Simulation summary

| compound | space group | case | functional | remark | result |
|---|---|---|---|---|---|
| a-InGaZnO4 cooled at a rate of 3 × 10¹² K/s | - | O atom (bonded to 1 Ga and 2 Zn; 2.67 Å from the defect) at interstitial H (charge -1; as H on metal; nearest metals Zn at 1.8 Å, In at 1.9 Å, Zn at 2.5 Å, In at 3.4 Å and Zn at 3.5 Å) | r²SCAN | such values missed their lab check; a learned potential made the glass; usually not the lowest form at this charge; includes a lasting rearrangement of the glass | ¹⁷O NMR quadrupolar coupling parameter C_Q 6.06 MHz; quadrupole asymmetry parameter η 0.21 |
| α-quartz SiO2 | - | C_Si-Na_i pair, charge +1, C1 symmetry, local vibrational mode: the 2nd highest of 5, in a phonon gap | PBEsol at r2SCAN's lattice | its lab check passed, but had no case like this | ν_harm 976 cm⁻¹ |
| elementary step CH3OH* + * → CH3O* + H* on NiSi2(111) with Si termination | - | - | optB88-vdW//rev-vdW-DF2 | not checked against measurements | reaction energy at infinite separation of the adsorbed species -1.22 eV |
| wurtzite GaN with B on 8.33% of the cation sites | - | (0001) film at -3% biaxial strain, one quasi-random Ga44B4N48 cell | LDA | the same calculation in r2SCAN+rVV10 missed its lab check | in-plane optical dielectric constant (perpendicular to c) 5.43; out-of-plane optical dielectric constant (parallel to c) 5.90 |
| 1T-TiTe2 | P-3m1 | r2SCAN lattice parameters and atomic positions | HSE06 | without dispersion, so weakly bound layers or chains may lie too far apart; the lattice has imaginary phonons at 295 K in one or more functionals | average Fermi velocity 5.34 ×10⁵ m/s |
| the intermediate in the aqueous cleavage of the Si-O bond of Si(OH)3-OSiF3 (a cluster model of SiO2) by acid hydrolysis with H3O⁺ | - | 3 further explicit waters, etchant at 1 mol/L, associative path; at this point: adduct | B3LYP-D4/C-PCM | - | Si-O bond distance (bond to the leaving group) 1.729 Å |
| reaction Ir(C2H4)2Cp(g) + 2 Al(C2H5)3(g) → IrAl(s) + Al(C2H5)2Cp(g) + 5 C2H4(g) + C2H6(g) + H2(g) | - | - | ωB97M-V with measured sublimation enthalpies and rev-vdW-DF2's formation energy of the solid | this method missed its lab check | enthalpy of reaction at 298 K -0.30 eV |
| gaseous AlMe(NSi2H6) | - | name: (disilylamido)(methyl)aluminium | ωB97M-V//ωB97X-D3(BJ) | not checked against measurements | EA (adiabatic) 1.52 eV |
| nitrogen-on-oxygen substitutional defect in amorphous indium-gallium-zinc oxide (In:Ga:Zn molar ratio of 3:1:1) | - | O site, d(In–O) = 2.03, 2.06, 2.09 Å in the defect-free cell, EF = E_CBM, chemical potentials from ½N2 and ½O2 | HSE06 | a learned potential made the glass; not checked against measurements, and a related check on crystals missed; a single hole may be bound too weakly; one site in one model | E_f (q = 0) 4.76 eV |
| amorphous Si3N4 with 4.3 NH2 and 4.3 NH per nm² | - | reaction [C5H7O2]* + HfCl4 → Cl* + [C5H7O2]HfCl3 at a full inhibitor layer of acetylacetone (enol) (bound by Hacac + NH2* → C5H7O2* + NH3; 3.4 per nm²), less one molecule per cell,, 1.16 nm² cell, gas at 10 Pa | transition-state theory on optB88-vdW//r2SCAN+rVV10 | not checked against measurements; an unconfirmed saddle; its edge-sharing tetrahedra may be unusually reactive; one patch of a glass that a learned potential made; the separated products may be too high; the slab has a lower form; with estimated vibrations | log10 of the site-normalised net rate (s⁻¹) at 150 °C, parallel reactions not considered -10.6; log10 of the site-normalised net rate (s⁻¹) at 250 °C, parallel reactions not considered -6.2; log10 of the site-normalised net rate (s⁻¹) at 350 °C, parallel reactions not considered -5.1 |
| zinc-blende InP | F-43m | vacancy on P's site, charge +1, no free-carrier scattering, 1e20 defects/cm³, 300 K, relaxation-time approximation | HSE06 (partly with r2SCAN force constants) + T-matrix and Boltzmann transport | the same calculation in r2SCAN missed its lab check on dopants that give free carriers; the defect's scattering is probably a little low; a lower structure may have been missed; this charge state may not be the stable one | cut-off frequency below which phonon modes account for 50% of the lattice heat conduction 0.71 THz; phonon mean free path at 50% cumulative thermal conductivity 660 nm |
| amorphous phase of In-Ga-Zn-O with 3:1:2 cation stoichiometry | - | O atom (bonded to 1 Ga and 3 Zn; 3.35 Å from the defect) at an O vacancy holding two H (charge 0; as two H on metals; the missing O was bonded to 2 In and 1 Ga; nearest metals Ga at 1.8 Å, In at 2.1 Å, In at 2.4 Å, Ga at 3.4 Å and Zn at 3.5 Å) | r²SCAN | not checked against measurements; a learned potential made the glass; with the core hole its sign may differ | O 1s binding energy shift without final-state effects, relative to the O average in the defect-free film 0.49 eV; initial-state oxygen 1s core-electron binding energy minus that of the same atom without the defect -0.04 eV |